Calculated properties

At the DD-PBE0 on HSE06 geometries level, substitutional aluminum complexed with substitutional sulfur in c-silicon (charge 0, spin 1/2, about Cs symmetry, nucleus: Si with 4 Si at 2.35 to 2.36 Å, 5.78 Å from the atom with the most spin) shows a ∫(ρ↑ − ρ↓) dV over the atom's Voronoi cell of 0.014 electrons.